Simulation summary

a polar Pca2_1 ZrO₂(001) slab between the (110) faces of two molybdenum electrodes shorted together (8 cation planes thick, bcc Mo strained to fit the film, abrupt single-domain model, polarization counted from cubic fluorite, with 1/2 O removed and 1/2 F added for each outermost cation at its top interface, polarized toward the top interface, planes counted from the interface that the polarization points away from) was studied in r2SCAN+rVV10 (remark: not checked against measurements), where its out-of-plane polar cation–anion displacement in cation layer 2 equals 0.28 angstrom, its out-of-plane polar cation–anion displacement in cation layer 3 equals 0.30 angstrom, its out-of-plane polar cation–anion displacement in cation layer 4 equals 0.30 angstrom, its out-of-plane polar cation–anion displacement in cation layer 5 equals 0.30 angstrom, its out-of-plane polar cation–anion displacement in cation layer 6 equals 0.31 angstrom and its out-of-plane polar cation–anion displacement in cation layer 7 equals 0.31 angstrom.
Within r2SCAN+rVV10, the TiN/o-Hf₀.₅Zr₀.₅O₂/TiN stack in short circuit ((001)-oriented Pca2_1 film, N-terminated (111) electrodes) (4 cation planes thick, ordered alloy, rock-salt TiN strained to fit the film, abrupt single-domain model, polarization counted from cubic fluorite, polarity named as it started, planes counted from the interface that the polarization points away from) (remark: not checked against measurements; the film didn't stay uniform, so its phase and any polarization are only the starting ones; an electrode reconstructed) is found to have an out-of-plane polar cation–anion displacement in cation layer 2 of 0.42 angstrom and an out-of-plane polar cation–anion displacement in cation layer 3 of 0.43 angstrom.
Within r2SCAN+rVV10, a polar Pca2_1 Hf₀.₅Zr₀.₅O₂(001) slab between the (110) faces of two tungsten electrodes shorted together (film 8 cation planes thick, ordered alloying, bcc W at the film's in-plane lattice constant, sharp monodomain, cubic fluorite reference for P, P oriented bottom to top, one O interstitial between cation planes 6 and 7 (bottom-up count), one per 79 Å², neutral supercell, planes counted from the interface at the tail of the polarization) (remark: not checked against measurements; the added atom left the layer that it was put in) is found to have an out-of-plane polar cation–anion displacement in cation layer 2 of 0.31 angstrom, an out-of-plane polar cation–anion displacement in cation layer 3 of 0.33 angstrom, an out-of-plane polar cation–anion displacement in cation layer 4 of 0.33 angstrom, an out-of-plane polar cation–anion displacement in cation layer 5 of 0.34 angstrom, an out-of-plane polar cation–anion displacement in cation layer 6 of 0.34 angstrom and an out-of-plane polar cation–anion displacement in cation layer 7 of 0.34 angstrom.
Within r2SCAN+rVV10, the TiN/o-HfO₂/TiN stack in short circuit ((001)-oriented Pca2_1 film, Ti-terminated (111) electrodes) (8 cation planes thick, rock-salt TiN strained to fit the film, abrupt single-domain model, polarization counted from cubic fluorite, with 1/2 O removed and 1/2 N added for each outermost cation at its top interface, polarized away from the top interface, planes counted from the interface that the polarization points away from) (remark: not checked against measurements) is found to have an out-of-plane polar cation–anion displacement in cation layer 2 of 0.26 angstrom, an out-of-plane polar cation–anion displacement in cation layer 3 of 0.27 angstrom, an out-of-plane polar cation–anion displacement in cation layer 4 of 0.28 angstrom, an out-of-plane polar cation–anion displacement in cation layer 5 of 0.28 angstrom, an out-of-plane polar cation–anion displacement in cation layer 6 of 0.28 angstrom and an out-of-plane polar cation–anion displacement in cation layer 7 of 0.28 angstrom.
a polar Pca2_1 Hf₀.₅Zr₀.₅O₂(001) slab between the (110) faces of two molybdenum electrodes shorted together (8 cation planes thick, ordered alloy, bcc Mo strained to fit the film, single domain, polarization counted from cubic fluorite, with Sn in place of all the outermost cations at its top interface, polarized away from the top interface, planes counted from the interface that the polarization points away from) was studied in r2SCAN+rVV10 (remark: not checked against measurements; an interface reacted), where its out-of-plane polar cation–anion displacement in cation layer 2 equals 0.21 angstrom, its out-of-plane polar cation–anion displacement in cation layer 3 equals 0.24 angstrom, its out-of-plane polar cation–anion displacement in cation layer 4 equals 0.24 angstrom, its out-of-plane polar cation–anion displacement in cation layer 5 equals 0.24 angstrom, its out-of-plane polar cation–anion displacement in cation layer 6 equals 0.24 angstrom and its out-of-plane polar cation–anion displacement in cation layer 7 equals 0.23 angstrom.
Within r2SCAN+rVV10, polar o-phase (Pca21) Hf₀.₅Zr₀.₅O₂(001) with RuAl(110) top and bottom contacts shorted together (8 cation planes thick, ordered alloy, CsCl-type RuAl strained to fit the film, abrupt single-domain model, polarization counted from cubic fluorite, with 1/2 F added for each outermost cation at its top interface, polarized toward the top interface, planes counted from the interface that the polarization points away from) (remark: not checked against measurements) is found to have an out-of-plane polar cation–anion displacement in cation layer 2 of 0.30 angstrom, an out-of-plane polar cation–anion displacement in cation layer 3 of 0.31 angstrom, an out-of-plane polar cation–anion displacement in cation layer 4 of 0.31 angstrom, an out-of-plane polar cation–anion displacement in cation layer 5 of 0.31 angstrom, an out-of-plane polar cation–anion displacement in cation layer 6 of 0.32 angstrom and an out-of-plane polar cation–anion displacement in cation layer 7 of 0.32 angstrom.
Within r2SCAN+rVV10, a polar Pca2_1 HfO₂(001) slab between the (110) faces of two molybdenum electrodes shorted together (8 cation planes thick, bcc Mo strained to fit the film, abrupt single-domain model, polarization counted from cubic fluorite, with 1/2 N added for each outermost cation at its top interface, polarized away from the top interface, planes counted from the interface that the polarization points away from) (remark: not checked against measurements) is found to have an out-of-plane polar cation–anion displacement in cation layer 2 of 0.29 angstrom, an out-of-plane polar cation–anion displacement in cation layer 3 of 0.30 angstrom, an out-of-plane polar cation–anion displacement in cation layer 4 of 0.30 angstrom, an out-of-plane polar cation–anion displacement in cation layer 5 of 0.31 angstrom, an out-of-plane polar cation–anion displacement in cation layer 6 of 0.31 angstrom and an out-of-plane polar cation–anion displacement in cation layer 7 of 0.31 angstrom.